Computed values

## TiTa2B6 (P6/mmm, hexagonal)
DFT-r2SCAN results
E_f: -0.8 eV per atom

## Cs3KO (P6_3/mmc, hexagonal)
DFT-r2SCAN results
E_f: -0.7 eV per atom

## BBO (R-3, rhombohedral)
DD-r2SCANH with spin-orbit coupling results
theoretical electronic band gap: 8.3 eV
lab value: BaB2O4 (R3c): band gap = 6.2 eV (direct)

## Ca2MnMoO6 (R-3)
r2SCAN+U results
average volume per atom: 12 Å3/atom

## Cs2CuAuBr6 (P42/mnm)
r2SCAN+rVV10 results
average volume per atom: 31 Å3/atom

## Li2Nd2CS2 (R-3m)
DFT-PBE results
average volume per atom: 19 Å3/atom

## hexagonal lutetium hydroxide
DFT-r2SCAN results
density ρ: 6.54 g/cm³
energy relative to the most stable decomposition products: 11 meV per atom
E_coh: 4.90 eV per atom

## K2PtTe2 (Immm, orthorhombic)
DFT-r2SCAN results
average volume per atom: 33 Å3/atom

## beryllium sulfate (F-43m, cubic)
DFT-HSE06 results
theoretical minimum direct energy gap: 7.89 eV

## CsInTe3 (P2_1/c, monoclinic)
DFT-HSE06 results
theoretical electronic band gap: 1.9 eV

## ScHBr2 (P6_3/mmc, hexagonal)
r2SCAN+rVV10 results
density ρ: 4.44 g/cm³
energy relative to the most stable decomposition products: -10 meV per atom
E_coh: 3.91 eV per atom

## MnSn (P6_3/mmc, hexagonal)
DFT-r2SCAN results
remark: the magnetic order is undecided
maximum local magnetic moment: 3.61 μB
saturation magnetisation μ_0M_s: 0.91 T
absolute DOS spin polarization at EF: 4 %
energy of the lowest non-ferromagnetic order relative to the ferromagnetic state: 1 meV per magnetic atom

## KN3 (C2/m)
DFT-HSE06 results
theoretical electronic band gap: 5.3 eV

## Li9SbAs2 (Immm)
DFT-HSE06 results
E_f: -0.8 eV per atom

## NiPt3S4 (P4_2/m, tetragonal)
DFT-r2SCAN results
average volume per atom: 17 Å3/atom

## MgCo2Sn (Fm-3m, cubic)
DFT-r2SCAN results
magnetization M: 0.0 μB/atom

## BaZnSe2 (Pnma, orthorhombic)
r2SCAN+rVV10 results
E_f: -1.6 eV per atom

## beta-chromium oxyhydroxide (Pmn2_1, orthorhombic)
DFT-PBE results
maximum local magnetic moment: 2.31 μB
saturation magnetisation μ_0M_s: 0.00 T
energy of the lowest non-ferromagnetic order relative to the ferromagnetic state: -30 meV per magnetic atom

## BaMgSe2 (R-3m, rhombohedral)
DFT-r2SCAN results
theoretical minimum direct energy gap: 2.68 eV

## defect chalcopyrite zinc thiogallate (I-4, tetragonal)
DFT-r2SCAN results
density ρ: 3.77 g/cm³
energy relative to the most stable decomposition products: -30 meV per atom
E_coh: 3.60 eV per atom
lab value: density = 3.8 g/cm³ (thiogallate)

## Rh3Be4 (R-3m, rhombohedral)
DFT-r2SCAN results
E_f: -0.5 eV per atom

## K2Ti2F9 (P1, triclinic)
r2SCAN+U results
density ρ: 2.78 g/cm³
energy relative to the most stable decomposition products: 52 meV per atom

## Li2MnF5 (C2/c)
DFT-PBE results
maximum local magnetic moment: 3.15 μB
saturation magnetisation μ_0M_s: 0.00 T
energy of the lowest non-ferromagnetic order relative to the ferromagnetic state: -17 meV per magnetic atom

## MnCo3N (Pm-3m, cubic)
DFT-r2SCAN results
maximum local magnetic moment: 3.88 μB
saturation magnetisation μ_0M_s: 1.87 T
absolute DOS spin polarization at EF: 15 %
energy of the lowest non-ferromagnetic order relative to the ferromagnetic state: 131 meV per magnetic atom